Simulation summary

formula, symmetry, method, hole effective mass (harmonic mean over directions) [m₀]
AuRhS2, No. 166, optB88-vdW, 0.973